First-principles data

At the LAK ΔSCF on r2SCAN geometries level, a Hf atom (bonded to 6 O at 2.01 to 2.31 Å and 1 F at 2.08 Å; bonded to the added F; 2.7 Å into the orthorhombic Hf0.5Zr0.5O2 from the electrode's outer plane that the polarization points towards) at F on O's site (3.8 Å into the orthorhombic Hf0.5Zr0.5O2 from the electrode's outer plane that the polarization points towards) in a stack of orthorhombic Hf0.5Zr0.5O2 sandwiched between two TiN(111) electrodes with 5.6 extra O/nm² (remark: atoms' shifts narrowly missed their lab check; one small model of the interface; the oxide has a head-to-head domain wall; a final state screened by an electron from the metal, up to 1 eV under the poorly screened one; the oxide's binding energies are probably too high) shows a difference of the Hf 4f binding energy from that of gaseous HfF4 (the solid's counted from the Fermi level, and the gas's from the vacuum level) of -8.06 eV.

At the RPBE level, a single Sb adatom at a square-microfacet (A-type) step on the Os(0001) surface shows an energy at the step's foot relative to the terrace of -1.064 eV.

At the PBEsol level, Cl randomly substituted for Cu in copper [Fm-3m] (concentration of 5.8 per 100 host sites) shows a density of states at the Fermi level of 0.28 states/(eV atom).

According to r²SCAN, an O atom (bonded to 1 In and 2 Zn; to 1 In, 1 Ga and 1 Zn without the defect; 2.55 Å from the defect) at an O vacancy (charge +2; the missing O was bonded to 1 In, 1 Ga and 2 Zn; nearest metals Ga at 2.0 Å, Zn at 2.1 Å, Zn at 2.5 Å, In at 2.7 Å and Ga at 3.5 Å) in amorphous oxide with a metal composition of In:Ga:Zn = 1:3:2 (remark: not checked against measurements; a learned potential made the glass; includes a lasting rearrangement of the glass; without the cell's charged background, about 0.2 eV higher per unit of positive charge; with the core hole its sign may differ) has an initial-state O 1s binding-energy shift (relative to its element's mean in the defect-free film) of -0.54 eV and an initial-state O 1s binding-energy shift (relative to the same atom without the defect) of 0.16 eV.

At the r2SCAN+rVV10 level, a Mo atom (in a molecule with no bond to the surface; bonded to 6 C) of intact adsorbed Mo(CO)6 on a-HfO2 functionalized with OH at 6.7 groups/nm² (surface concentration Γ = 0.84 nm⁻²) (remark: one small patch, and a learned potential made the glass) shows a shortest bond length Mo-C of 2.04 Å, a longest bond length Mo-C of 2.07 Å and a height above the adsorbate-free surface's top heavy atom of 1.1 Å.

According to rev-vdW-DF2, the band of the O-H stretch of hydrogen-bonded OH bonded to two Al and Zn (the higher in wavenumber of 2 such; one mode per cell) at the reacting site after the step O-SiMe3* + ZnEt2 → O-ZnEt* + SiMe3Et (earlier: SiMe3(NMe2) binds at O-H and loses NMe2 as HNMe2) on hydroxylated α-Al2O3(0001), with 15.3 bridging OH per nm² (1.4 nm² cell) (remark: the product may have lower forms) has a mean length of the stretching bonds of 0.982 Å.

According to r²SCAN, an O atom (neighbours Ga at 1.87 Å (which has 4 O), Ga at 1.90 Å (4 O), Ga at 2.03 Å (3 O); 2.57 Å from the defect) at an O vacancy holding one H (charge -1; as H on metal; the missing O was bonded to 1 In and 2 Ga; nearest metals In at 1.9 Å, Ga at 2.0 Å, Ga at 2.8 Å, Ga at 3.5 Å and Ga at 3.6 Å) in a-InGaO (In:Ga = 1:5) (remark: such values missed their lab check; a learned potential made the glass; it may ionize in a larger cell; metals trap two of the electrons, and in HSE06 such forms are almost never as stable as charge +1) has a quadrupole coupling C_Q of ¹⁷O of 4.85 MHz and a field-gradient asymmetry η of 0.44.

According to r2SCAN on HSE06 geometries, the Mg_Si–C_N center in β-silicon nitride (net charge 0, electron spin 1/2, host N site with 3 bonds to Si averaging 1.73 Å, symmetry close to C1) has a net spin on all the C atoms of 0.67 electrons, a net spin on all the Mg atoms of 0.05 electrons, a net spin on all the N atoms of 0.23 electrons and a net spin on all the Si atoms of 0.05 electrons.

According to CCSD(T)//ωB97X-D3(BJ), the gas-phase dissociative ionization e⁻ + SiCl3(NEtMe) → SiCl2(NEtMe) + Cl⁺ + 2 e⁻ (remark: not checked against measurements) has a thermochemical threshold energy at 0 K of 17.64 eV.

At the r2SCAN ΔSCF on r2SCAN+rVV10 geometries level, an F atom (bonded to C; one of 2 alike) of intact adsorbed CF3 on (2×2) phase of fcc-site O on Ir(111) at 1/4 ML coverage (surface concentration Γ = 0.98 nm⁻²) (remark: its lab check passed, but had no case like this; a bond of the surface opens) shows a core-level F 1s binding energy (from the Fermi level, calibrated to one measured line) of 686.73 eV.

At the optB88-vdW//rev-vdW-DF2 level, Cl loss from SiH3Cl* to give SiH3* and Cl* on the Si-terminated (210) facet of HfSi (axis convention b < c < a) (remark: not checked against measurements) shows a reaction energy (each species adsorbed separately) of -0.48 eV.

At the RPBE on rescaled r2SCAN geometries level, a freestanding [100]-oriented nanowire, 1.57 nm in diameter, of titanium disilicide [Fddd] (crystal axes a, b, c in increasing length, each repeating unit containing 66 atoms as Ti22Si44) (remark: partly reconstructed from the ideal cut) shows a density of states at the Fermi level of 0.484 states/(eV atom).

According to LDA + Kubo-Greenwood on PBEsol geometries, randomly placed Ti atoms on Al sites in RhAl [Pm-3m] (6.1 per 100 lattice sites, or 12% of the Al sites, atoms at rest, averaged over directions) (remark: the extrapolation to zero broadening is over 20% unsure) has a residual resistivity of 77.0 μΩ cm and a residual resistivity per defect concentration of 13 μΩ cm per % of sites.

According to rev-vdW-DF2, adsorbed CH2C(CH)N on the Al/Cu-terminated (001) facet of the η2 phase of CuAl (lattice parameters a > c > b) (remark: the surface itself rearranges) has a shortest bond from adsorbate C to surface Al of 1.99 Å, a shortest bond from adsorbate C to surface Cu of 2.04 Å, a shortest bond from adsorbate N to surface Al of 1.87 Å, a longest C-H bond length within the adsorbate of 1.10 Å, a longest C-C bond length within the adsorbate of 1.47 Å and a C-N bond length within the adsorbate of 1.35 Å.

At the r²SCAN level, an O atom (bonded to 3 Ga; 3.26 Å from the defect) at interstitial H (charge -1; as H on metal; nearest metals Ga at 1.6 Å, Ga at 2.3 Å, Ga at 3.0 Å, Ga at 3.1 Å and Ga at 3.2 Å) in amorphous-phase Ga2O3 (remark: such values missed their lab check; a learned potential made the glass; usually not the lowest form at this charge) shows a quadrupole coupling C_Q of ¹⁷O of 6.15 MHz and a field-gradient asymmetry η of 0.10.

At the HSE06 on r2SCAN geometries level, interstitial Mg at the perfect screw dislocation in Si [Fd-3m] (Burgers vector 1/2⟨110⟩, line along ⟨110⟩, core structure: glide set, reconstructed with a double period, one defect per 15.4 Å of line) (remark: not checked against measurements; an electronic state is unsure) shows a most stable charge state (at the core, Fermi level at mid-gap) of 1 e, a most stable charge state (in the bulk, Fermi level at mid-gap) of 2 e, a transition level above the bulk valence band (+2/+1, at the core) of 0.51 eV, a transition level above the bulk valence band (+1/0, at the core) of 0.74 eV and a transition level above the bulk valence band (+2/+1, in the bulk) of 0.92 eV.

According to HSE06 on r2SCAN geometries, Si (Fd-3m) substitutionally doped with 1.5×10²¹ cm⁻³ Zn (3.12 at.%) (neutral dopants arranged periodically, fixed undoped r2SCAN cell, without spin-orbit interaction) (remark: not checked against measurements) has a dopant scattering potential for holes (rms matrix element times cell volume, between states 0.82 Å⁻¹ apart and 0.32 eV from the band edge) of 210 eV Å³.

At the r2SCAN+rVV10 level, a surface Si atom (bonded to Si and 2 Ge, and to Cl of the adsorbate; 0.6 Å below the adsorbate-free surface's top heavy atom) beside intact adsorbed AlMe2Cl on bare Si0.5Ge0.5(100), with buckled dimers (p(2×2)) (coverage 0.82 per nm²) (remark: one random arrangement of the alloy; at best metastable, as a reacted form is lower) shows a bond length Si-Si of 2.34 Å, a shortest bond length Si-Ge of 2.41 Å, a longest bond length Si-Ge of 2.51 Å and a bond length Si-Cl (to the adsorbate) of 2.23 Å.

According to HSE06, an O atom (bonded to 1 Al at 1.86 Å and 2 Zr at 2.09 to 2.14 Å; 2.3 Å from the defect's centre; 0.1 Å into the amorphous ZrO2 from the interface) at an O vacancy (charge +2; 1.8 Å into the amorphous ZrO2 from the interface) in a stack of a-ZrO2 on a-Al2O3 (remark: one small model of the interface; includes a wider rearrangement of the stack) has an intrinsic-atomic-orbital (IAO) charge of O (ground state) of -0.84 e.

According to HISS, N_O in zirconium orthosilicate [I4_1/amd] (total magnetic moment 1 μB for q = +2 and 0 μB for q = +1, metastable configuration at q = +2) (remark: one charge is never the lowest (negative U); the same atoms are lower as another defect) has a mass-weighted displacement ΔQ between the charge states (+2/+1) of 2.15 amu^½ Å and a largest displacement of an atom between the charge states (+2/+1) of 0.21 Å.

At the DD-PBE0 on HSE06 geometries level, Ag on Zn's site next to Mg on Zn's site in wurtzite ZnO [P63mc] (charge 0, spin 1/2, about C1 symmetry, nucleus: Mg with 4 O at 1.92 to 1.96 Å, part of the defect, 3.37 Å from the atom with the most spin) (remark: the isotropic part lacks core polarization) shows an isotropic ²⁵Mg hyperfine coupling a of 0.63 MHz and an axial ²⁵Mg hyperfine coupling b (A∥ = a + 2b) of -0.12 MHz.

At the HSE06 level, a near-interfacial V_Si center in a Si3N4-on-Si(001) stack (3.8 Å into the Si from interface 1, Si coordination 4) (remark: one site in one model; the defect moves or rebonds away from this site; includes a wider rearrangement of the stack; the carrier is trapped on other atoms nearby; its rebonding leaves an atom further out short of a bond; not converged with the cell's size; this method missed its lab check) shows an effective correlation energy U (charge 0) of 0.66 eV and an effective correlation energy U (charge -1) of 0.26 eV.

At the r2SCAN-D4/SMD//B3LYP-D4 with 12 explicit outer waters level, the aqueous half-reaction [CuF4(H2O)2]⁻ + e⁻ ⇌ [CuF4(H2O)]²⁻ + H2O (remark: the method's mean absolute error on like measurements is 0.30 V) shows a standard reduction potential vs SHE of 1.61 V.

At the LAK on r2SCAN geometries level, an O atom (bonded to 3 In and 1 Zn; 3.25 Å from the defect) at an O vacancy holding two H (charge 0; as two H on metals; the missing O was bonded to 2 In and 1 Ga; nearest metals In at 1.8 Å, In at 2.1 Å, Ga at 2.9 Å, In at 3.2 Å and In at 3.5 Å) in amorphous In-Ga-Zn oxide (In:Ga:Zn = 10:1:1) (remark: such values missed their lab check; a learned potential made the glass) shows a quadrupole coupling C_Q of ¹⁷O of -1.75 MHz.

According to HSE06-D3(BJ)//r2SCAN+rVV10, the ligand transfer O* + SiF4 → O-SiF3* + F*, which hands F to a top Sn atom (originally bonded to 5 O) on pristine rutile SnO2(110) (A = 1.29 nm² per surface cell) (remark: not checked against measurements; sensitive to the slab's thickness) has an adsorption energy before reaction (negative if bound) of -0.90 eV, a reaction energy (from the separated reactants to the product) of -1.84 eV and a reaction energy (from the separated reactants to the product, at the best site found) of -1.87 eV.

According to HSE06, a Ga vacancy near the interface of SiO2 on the polar faces of GaN (3.9 Å into the GaN from interface 2, the N face, (000-1), of GaN against SiO2, at a site bonded to 4 N) (remark: one site in one model; a metastable level; the defect moves or rebonds away from this site; not converged with the cell's size; an unsure charge correction; this method missed its lab check) has a transition level above valence band of GaN (+3/+2) of 1.20 eV, a transition level below conduction band of GaN (+3/+2) of 2.01 eV, a transition level above valence band of amorphous SiO2 (+3/+2) of 2.27 eV and a transition level below conduction band of amorphous SiO2 (+3/+2) of 5.20 eV.

According to r2SCAN on HSE06 geometries, B on Ga's site next to Li on Ga's site in wurtzite GaN [P63mc] (charge -1, spin 1/2, about C1 symmetry, nucleus: Ga with 4 N at 1.94 to 2.00 Å, 3.27 Å from the atom with the most spin) has a net spin on the atom (in its Voronoi cell) of -0.002 electrons.

According to PBEsol on HSE06 geometries, the V_In–W_In center in bixbyite indium(III) oxide [Ia-3] (charge +1, spin 1/2, on the In site with 6 O at a mean 2.18 Å and the In site with 6 O at a mean 2.19 Å, about C1 symmetry, nucleus: W with 6 O at 1.78 to 2.15 Å, part of the defect, 5.44 Å from the atom with the most spin) (remark: transition-metal guests' couplings missed their lab check; this charge is never the stable one; the PAW potential made test molecules' isotropic parts too large; the isotropic part lacks core polarization) has an isotropic ¹⁸³W hyperfine coupling a of -0.11 MHz.

According to r2SCAN+rVV10, a free-standing (001) film of 6 cation layers cut from monoclinic (P21/c) Hf0.5Zr0.5O2 (Hf and Zr in alternate planes, 2×1 cell, bare, doped with 1 Ca for Hf and 1 O vacancy per 53 Å² cell, dopants in the second cation layer at the face with the lower vacuum level before doping) (remark: not checked against measurements; the k-mesh can miss a band edge) has an ionisation energy (face with the higher vacuum level before doping) of 8.13 eV, an ionisation energy (face with the lower vacuum level before doping) of 8.19 eV, an electron affinity (face with the higher vacuum level before doping) of 4.13 eV, an electron affinity (face with the lower vacuum level before doping) of 4.19 eV and a calculated band gap (counting any surface states) of 4.00 eV.

According to r2SCAN+rVV10//rev-vdW-DF2, CH3OH(a) → CH2OH(a) + H(a) on Ru(0001) precovered with 1.3 2,3-dimethylbutadiene/nm² (1.59 nm² cell, dmbd: 2,3-dimethylbutadiene) (remark: the same calculation in rev-vdW-DF2 missed its lab check on clean surfaces' barriers; the clean surface's cell may differ in width) has an energy of the transition state less that on the clean surface, both relative to the gas of 0.18 eV.

According to HISS, a Si vacancy near the interface of Al2O3 on Si(001) (1.8 Å into the Si from interface 2, the lower (001) face of Si against Al2O3, at a site bonded to 4 Si) (remark: one site in one model; a metastable level in HSE06; includes a wider rearrangement of the stack; not converged with the cell's size; the same calculation in HSE06 missed its lab check) has a transition level above valence band of Si (+2/+1) of 0.57 eV.

At the r²SCAN level, the N-N pair (interstitial N) in Co [Fm-3m] (108-site supercell) (remark: not checked against measurements; r2SCAN overstates cobalt's moment) shows a binding energy (of the most stable configuration found, positive if they attract) of 0.207 eV.